Simulation summary

formula; space group; system; theory; volume [Å³/atom]
Ga7N2P5; I-4m2; +0.75% strain applied along the [001] axis; PET-OMat-S (machine-learned potential); 18.0